DFT results

crystal  space group  case  method  remark  result
the aqueous reaction HF + Ge(OH)(GeH3)3 → GeH4 + GeF(OH)(GeH3)2  -  undissociated molecules at 1 mol/L in pure water, no explicit solvent  r2SCAN-D4/SMD//B3LYP-D4  checked against only a few measurements; the continuum hydrates HF too weakly  reaction free energy at 25 °C -45.5 kJ mol⁻¹
bare Cu(111)  -  reaction [C2H5O]* + Hf(NMe2)4 → NMe2* + [C2H5O]Hf(NMe2)3 (Hf(NMe2)4 = tetrakis(dimethylamido)hafnium) at a full inhibitor layer of ethanol (bound by EtOH → C2H5O* + ½ H2; 4.7 per nm²), 1.48 nm² cell, gas at 10 Pa  transition-state theory on rev-vdW-DF2//r2SCAN+rVV10  not checked against measurements; from a constrained structure, not a true saddle; with estimated vibrations  activation energy for reaction out of the adsorbed state from the Arrhenius equation at 250 °C 0.69 eV; log10(k/s⁻¹) from the adsorbed state at 250 °C 3.2; log10 of the reactive sticking coefficient at 250 °C -11.8
wurtzite-structure AlN containing 8.33 at.% lithium and 16.7 at.% hafnium relative to total cations  -  no applied stress, one SQS realization with cell contents Al36Hf8Li4N48  r2SCAN+rVV10  -  static dielectric constant in the c-plane, strain-clamped 9.13; κ_33 (static, fixed strain) 11.72
Si3N4/Si(111)  -  Si atom (bonded to 4 N at 1.67 to 1.86 Å; 1.7 Å from the defect's centre; 1.5 Å into the amorphous Si3N4 from the interface) at an N dangling bond (backed by two Si) (charge 0; spin moment 1 μB; 0.8 Å into the amorphous Si3N4 from the interface) in a stack  PBEsol ΔSCF on HSE06 geometries  atoms' shifts narrowly missed their lab check; one small model of the interface; not converged with the cell's size; includes a move of the unpaired electrons, which photoemission may not show; the frozen core made Si's shifts 12% too large in test molecules  core-hole screening contribution to the Si 2p shift with respect to the same atom in the absence of the defect -0.24 eV
the gas-phase ion-pair formation e⁻ + GeBr2I → GeBr2⁺ + I⁻ + e⁻  -  -  CCSD(T)//ωB97X-D3(BJ)  not checked against measurements  thermochemical onset at 0 K 7.53 eV
h-AlN (layers fixed flat) with 33.3% Sc on the cation sublattice in fully substituted c-axis columns  -  no external stress, supercell composition Al32Sc16N48  r2SCAN+rVV10  -  effective number of nearest neighbors of Al 4.4; average first-shell bond length of Al 1.973 Å; effective number of nearest neighbors of Sc 4.9; average first-shell bond length of Sc 2.105 Å; effective number of nearest neighbors of N 4.5; average first-shell bond length of N 2.013 Å
gaseous LaOF  -  name: fluorooxolanthanum  ωB97X-D3(BJ)  -  harmonic vibrational wavenumber (mode 1 of 3, in increasing order) 161 cm⁻¹; harmonic vibrational wavenumber (mode 2 of 3, in increasing order) 488 cm⁻¹; harmonic vibrational wavenumber (mode 3 of 3, in increasing order) 807 cm⁻¹
amorphous In-Ga-Zn oxide (In:Ga:Zn = 5:1:6)  -  In atom (bonded to 6 O; 3.09 Å from the defect) at interstitial H (charge +1; as a hydroxyl; nearest metals Zn at 2.5 Å, In at 2.5 Å, Ga at 2.6 Å, Zn at 2.7 Å and Zn at 3.0 Å)  LAK on r2SCAN geometries  such values missed their lab check, which had only other elements; a learned potential made the glass; includes a lasting rearrangement of the glass  quadrupole coupling constant C_Q of ¹¹⁵In 212 MHz
amorphous In-Ga-Zn-O (In:Ga:Zn = 10:1:1)  -  In atom (bonded to 5 O at 2.08 to 2.17 Å), quenched sample no. 4, free of defects  LAK on r2SCAN geometries  such values missed their lab check, which had only other elements; a learned potential made the glass  quadrupole coupling constant C_Q of ¹¹⁵In 188 MHz
rutile TiO2 with 4 Ga for Ti and 4 Ta for Ti in 8 formula units  -  lowest arrangement found, stress-free, space group P-421m  r2SCAN+rVV10  not checked against measurements  average bond length d_av of Ga 1.989 Å; minimum first-shell bond length R_min of Ga 1.955 Å; effective number of neighbours coordinating gallium 6; maximum displacement d_max of Ga from its ideal site 0.01 Å; average bond length d_av of Ta 1.978 Å; minimum first-shell bond length R_min of Ta 1.924 Å
amorphous InGaZnO4 (cooled at 3 K/ps)  -  O atom (bonded to 1 In, 1 Ga and 2 Zn at 1.82 to 2.31 Å), defect-free, quenched sample 5  HSE06 on r2SCAN geometries  such values missed their lab check; a learned potential made the glass  oxygen-17 quadrupolar coupling C_Q 3.43 MHz
tetragonal As2 Ba1 Cu6  P4/mmm, No. 123  DFT-r2SCAN optimised crystal structure  LAK + Boltzmann transport with a constant mean free path  not checked against measurements  transverse orbital magnetoresistance Δρ/ρ at Bλ = 100 T nm (averaged over three axes) 1.2 %; transverse orbital magnetoresistance Δρ/ρ at Bλ = 1000 T nm (averaged over three axes) 29 %; longitudinal orbital magnetoresistance Δρ/ρ at Bℓ = 100 T nm, averaged over three axes 0.47 %; longitudinal orbital magnetoresistance Δρ/ρ at Bℓ = 1000 T nm, averaged over three axes 6.2 %
reaction Rh(CH3C(O)CC(CH3)O)(acac)2* → Rh(acac)2* + CH3C(O)CC(CH3)O* on Al/Rh-terminated RhAl(110)  -  acac: acetylacetonate  rev-vdW-DF2  this method puts whole depositions too far uphill; the surface itself rearranges; close to its periodic image, so may depend on the cell's size  reaction energy E_rxn, non-interacting separate adsorbates -0.23 eV
the reaction cyclo[C(C)CCHCHCH]* → CHCHCHC(C)C* on Ni/Si-terminated NiSi(111)  -  -  harmonic transition-state theory on RPBE//rev-vdW-DF2  -  log10(k_−1/s⁻¹), reverse step, T = 300 °C 7.4
the reaction MoOCl4* + SiH3* → MoOCl3* + SiH3Cl* on Si-terminated Mo5Si3(110)  -  -  RPBE//rev-vdW-DF2  further bonds break past the saddle  activation barrier with respect to the separately adsorbed reactants 1.67 eV
gas-phase reaction WI5 → WI4 + I  -  -  r2SCAN-D4//PBE0-D3(BJ)  -  BDE_298 114.0 kJ mol⁻¹
pyrrole adsorbed on bare Si(100), with buckled dimers (p(2×2))  -  coverage 0.85 per nm², intact  r2SCAN+rVV10  -  shortest bond from adsorbate C to surface Si 1.97 Å; largest C-C bond length change upon adsorption 0.191 Å; largest Δr(C–N) upon adsorption 0.103 Å; largest Δr(C–H) upon adsorption 0.015 Å
electron-impact dissociative attachment of CH2FCH2 gas forming C2H4 and F⁻  -  parent molecule: 2-fluoroethyl radical  B2GP-PLYP-D3(BJ)//ωB97X-D3(BJ)  not checked against measurements  thermochemical onset at 0 K -1.37 eV
gas-phase reaction Sn(OtBu)4 + H2S → Sn(OtBu)3(SH) + tBuOH  -  -  ωB97M-V//PBE0-D3(BJ)  not checked against measurements  reaction enthalpy at 298 K -21.5 kJ mol⁻¹; reaction free energy at 298 K and 1 bar -36 kJ mol⁻¹; reaction free energy at 500 K and 1 bar -48 kJ mol⁻¹; reaction free energy at 700 K and 1 bar -60 kJ mol⁻¹
dissociation of Ti(CH3CH(CH3)O)(NH3)* into Ti(NH3)* and CH3CH(CH3)O* on N/Ti-terminated TiN(100)  -  -  rev-vdW-DF2  this method puts whole depositions too far uphill  reaction energy E_rxn, non-interacting separate adsorbates 1.33 eV
organosilicate glass (SiCOH) with CH2 as a quarter of its bridges (modelled as Si32C16O48H32)  -  reaction Si-O + HBr → Si-Br + H-O of one molecule with one Si-O bond, at one 1.6 Å bond picked as typical, with the attacked Si bonded to 4 O, and the leaving O to 2 Si at an angle of 158° to the bond  r2SCAN+rVV10  not checked against measurements; the glass is a bond-switching model  reactant complex energy with respect to the isolated molecule and the empty glass -0.39 eV
electron-impact fragmentation of TiCl2(OH)2 gas into the cation TiCl(OH)2⁺ and the atomic anion Cl⁻  -  -  r2SCAN-D4//ωB97X-D3(BJ)  not checked against measurements  thermochemical onset at 0 K 8.47 eV
isolated slab with 6 metal-atom layers built from bulk P21/c HfO2 in the (001) orientation  -  2×1 cell, bare, doped with 1 Al for Hf and 1 interstitial H per 53 Å² cell, dopants in the outermost cation layer  PBEsol on r2SCAN+rVV10 geometries  the same calculation in r2SCAN+rVV10 missed its lab check  segregation energy relative to the film center (negative = favorable) -2.113 eV per Al
electron-impact fragmentation of ReOF3 gas into the cation ReOF2⁺ and the atomic anion F⁻  -  -  CCSD(T)//ωB97X-D3(BJ)  not checked against measurements; a ground state's spin is unsure  thermochemical onset at 0 K 10.28 eV